DFT results

[DFT-HSE06] 4H-SiC, Mo_i, 4H polytype, charge +1, spin 1/2, about C3v symmetry, nucleus: Si with 4 C at 1.83 to 1.88 Å, 3.99 Å from the atom with the most spin, mean of 3 alike (remark: the isotropic part lacks core polarization): isotropic ²⁹Si hyperfine coupling a = 4.18 MHz, axial ²⁹Si hyperfine coupling b (A∥ = a + 2b) = -0.28 MHz